First-principles data

one In atom on suspended monolayer 1H-MoS<sub>2</sub> where the two S atoms of one column are both exchanged for O / HSE06+rVV10 on r2SCAN+rVV10 geometries (remark: not checked against measurements) / E<sub>b</sub> for penetration through the sheet, from the landing site 5.88 eV
one Zr atom on free-standing monolayer 1H-WS2 with O in place of one S of the upper face / HSE06+rVV10 on r2SCAN+rVV10 geometries (remark: not checked against measurements; assumes that the spin changes freely) / permeation barrier through the sheet from the upper side, relative to the adsorption site where the atom lands 3.55 eV / through-layer migration barrier for an atom landing on the lower face, relative to its landing site 2.21 eV
Nb adatom on a free-standing 1T-ZrS<sub>2</sub> monolayer with a nearest-neighbour S divacancy across the layer, one vacancy in the top and one in the bottom face / rev-vdW-DF2 on r2SCAN+rVV10 geometries (remark: not checked against measurements; the empty opening is metastable) / E<sub>b</sub> for penetration through the sheet, from the landing site 1.75 eV
one Ir atom on a free-standing graphene membrane with an O-substituted one-ring nanopore (6 C atoms missing, 6 rim atoms replaced by O) / r2SCAN+rVV10 (remark: not checked against measurements; a trap on the path costs more to leave; assumes that the spin changes freely) / E<sub>b</sub> for penetration through the sheet, from the landing site 1.61 eV
one Se atom on free-standing monolayer h-BN with a four-atom hole (one N and its three neighbours) whose 6 rim atoms each carry one H / RPBE-D3(0) on r2SCAN+rVV10 geometries (remark: r2SCAN+rVV10 missed the one such barrier measured; the atom probably desorbs more easily than it passes; partly strain, at r2SCAN+rVV10's lattice constant) / ΔE‡ for passage through the sheet (from the landing site) 1.47 eV
one Ca atom on free-standing monolayer 1T-HfS2 with one S vacancy in the upper face / rev-vdW-DF2 on r2SCAN+rVV10 geometries (remark: not checked against measurements; assumes that the spin changes freely) / permeation barrier through the sheet from the upper side, relative to the adsorption site where the atom lands 2.78 eV / through-layer migration barrier for an atom landing on the lower face, relative to its landing site 2.63 eV
one Cr atom adsorbed on 2% biaxially tensile-strained free-standing pristine monolayer 1H-MoS<sub>2</sub> / r2SCAN+rVV10 (remark: not checked against measurements; assumes that the spin changes freely) / E<sub>b</sub> for penetration through the sheet, from the landing site 2.30 eV
Zr adatom on a free-standing 1H-MoTe<sub>2</sub> monolayer containing a single top-layer Te vacancy / HSE06+rVV10 on r2SCAN+rVV10 geometries (remark: not checked against measurements; from below, a trap on the path costs more to leave; leaving the opening costs more) / permeation barrier through the sheet from the upper side, relative to the adsorption site where the atom lands 4.13 eV / through-layer migration barrier for an atom landing on the lower face, relative to its landing site 0.12 eV
single Sc atom on freestanding GaSe monolayer with one Se vacancy in the top Se layer / RPBE on r2SCAN+rVV10 geometries (remark: not checked against measurements; may not be converged; a trap on the path costs more to leave; from below, a trap on the path costs more to leave; leaving the opening costs more) / permeation barrier through the sheet from the upper side, relative to the adsorption site where the atom lands 1.16 eV / through-layer migration barrier for an atom landing on the lower face, relative to its landing site 0.69 eV
one V atom on suspended single-layer 1H-MoSe<sub>2</sub> with one O substituting for Se on the upper side / HSE06+rVV10 on r2SCAN+rVV10 geometries (remark: not checked against measurements; a trap on the path costs more to leave; assumes that the spin changes freely) / permeation barrier through the sheet from the upper side, relative to the adsorption site where the atom lands 2.25 eV / through-layer migration barrier for an atom landing on the lower face, relative to its landing site 1.71 eV
one Sr atom on suspended single-layer 1H-WS<sub>2</sub> with one O substituting for S on the upper side / HSE06+rVV10 on r2SCAN+rVV10 geometries (remark: not checked against measurements; assumes that the spin changes freely) / permeation barrier through the sheet from the upper side, relative to the adsorption site where the atom lands 9.07 eV / through-layer migration barrier for an atom landing on the lower face, relative to its landing site 8.31 eV
one Ta atom on free-standing pristine monolayer 1H-MoS2, at 4% biaxial tension / r2SCAN+rVV10 (remark: not checked against measurements; a trap on the path costs more to leave; the highest hop lies on one face, not in the crossing; assumes that the spin changes freely) / E<sub>b</sub> for penetration through the sheet, from the landing site 0.92 eV